DFT results

MgCdZnSe₃ in Imm2; SCAN+rVV10; computed minimum direct energy gap 1.703 eV
Pd₃AgSe₆ in R3, neutral Se-on-Pd antisite defect (SePd) (site 2 of 3), 40-atom simulation cell, with respect to the elemental phases; DFT (r2SCAN) (remark: doubtful); defect formation enthalpy ΔHf 2.0 eV
Ru₂PtNiAl₄ in P4/mmm, substitutional Li on the Ni site (LiNi), site fraction 1/4; hybrid DFT (HSE06); mean density of states in a window of roughly ±0.4 eV centred on EF 0.198 states/eV per atom
Ga2PSb in P1, neutral Ga vacancy (site 5 of 6), 24-atom cell, from the pure elements; optPBE-vdW (remark: doubtful: it includes the strain energy of another functional's geometry); defect formation enthalpy ΔHf 1.9 eV
9R-BaRuO₃, substitutional Sr on the Ba site (SrBa) (site 2 of 2), site fraction 1/6; DFT (r2SCAN); energy of substitution 0.4 eV
anti-rutile Ti₂N, (110) surface plane, film thickness 13.9 Å; DFT (r2SCAN); mean nearest-neighbour (NN) spacing 2.049 Å; film thickness measured between the outermost atomic centers 13.03 Å; separation of the closest pair of atoms 1.986 Å
Mg5Zn in R32, Al substituting for Zn, 1 in 8; r²SCAN+SOC (remark: doubtful: it includes the strain energy of another functional's geometry); energy of substitution 0.1 eV
Mo₃VSeTe₇ in P3m1, neutral vanadium-on-Te antisite defect (site 5 of 7), 36-atom simulation cell, with respect to the elemental phases; rev-vdW-DF2 (remark: doubtful); defect formation enthalpy ΔHf 2.6 eV
NbCo5 in C2/c, Ni substituting for Co (next to 10 Co and 2 Nb), 1 in 30; DFT-PBEsol; unit-cell parameter a 7.596 Å; cell parameter along the b axis 4.382 Å; c 8.564 Å; ⟨dNN⟩ (dopant site, 12-fold coordination) 2.532 Å; lattice volume change on a per-atom basis 0.030 %
W₃Mo₅ in Pmm2, substitutional vanadium on the Mo site (site 3 of 5), site fraction 1/20; hybrid DFT (HSE06); mean density of states in a window of roughly ±0.4 eV centred on EF 0.380 states/eV per atom
FeTeO₃F in P2₁/c, (001) surface plane, film thickness 12.3 Å; PET-OMat-S (machine-learned potential) (remark: not the ground state); surface formation energy 1.2 J/m^2
In₄Se₃S in P3m1; hybrid DFT (HSE06); computed largest energy gap near the Fermi level 1.265 eV; computed E_LUMO − E_HOMO 1.265 eV
RbMnSe₂ in I4̄m2, (100) surface plane, film thickness 5.9 Å; DFT-PBEsol; spin polarization near the Fermi level 11.77 %; highest spin moment of any atom 4.028 Bohr magnetons
NbTi2Si3C6 in P3m1, neutral Nb vacancy, 48-atom cell, from the pure elements; DFT-PBEsol; defect formation enthalpy ΔHf 4.2 eV
Zr3RuFe2 in P4/mmm, (101) surface, 6.0 Å film; DFT-PBEsol; work function φ 3.8 eV
Au2CuZn4 in R-3m, (0001) surface, 13.6 Å film; WC; computed band gap Eg 0.0 eV
HfAsP in P4/nmm, substitutional vanadium on the Hf site, site fraction 1/8; SCAN+rVV10 (remark: doubtful: it includes the strain energy of another functional's geometry); energy of substitution 1.7 eV
Ta₂RuCo₅ in Cmmm, substitutional Nb on the Ta site (NbTa), site fraction 1/8; DFT (r2SCAN); energy of substitution 0.3 eV
β-WB in Cmcm, substitutional C on the B site (CB), site fraction 1/14; DFT (r2SCAN); unit-cell parameter a 3.161 Å; cell parameter along the b axis 8.463 Å; c 3.085 Å; ⟨dNN⟩ (dopant site, 2-fold coordination) 1.806 Å; lattice volume change on a per-atom basis -0.281 %
Ti₅C₄O in Immm, (010) surface plane, film thickness 8.5 Å; BEEF-vdW (remark: doubtful: it includes the strain energy of another functional's geometry); surface formation energy 1.5 J/m^2
Zn₃V₂O₈ in R3̄m; DFT (LDA); volume per atom 11 Å³ per atom
HoNi2Ge2 in I4/mmm, (100) surface, 4.0 Å film; PBEsol+DMFT (remark: not the ground state; 4f levels left out); computed band gap Eg 0.0 eV
V₄SnC₂Se in P6̄m2, substitutional Si on the C site (Si_C), site fraction 1/8; HSE12; mean density of states in a window of roughly ±0.4 eV centred on EF 0.280 states/eV per atom
Sr3Ca5 in R-3m, (11-20) surface, 8.0 Å film; DFT-PBEsol; surface formation energy 0.5 J/m^2